We ran r2SCAN-D4//ωB97X-D3(BJ) on the reaction Al(SiH₃)Cl₂(g) + e⁻ → AlCl₂⁻(g) + SiH₃⁺(g) + e⁻ (remark: not checked against measurements) and found that its thermochemical onset at 0 K is 9.03 eV.